Calculated properties

Calculations on cubic UCo5 (F-43m) with r2SCAN yield an energy of formation of 0.05 eV per atom.
Calculations on Ti9C2N4 (P-3c1) with r2SCAN yield an energy of formation of -1.34 eV per atom.
With r²SCAN+rVV10, we obtain for švenekite (CaH4As2O8) an energy of formation of -1.60 eV per atom.
With r2SCAN, we obtain for tetragonal Ta5Mn4Ru (P4/mmm) an energy of formation of -0.19 eV per atom.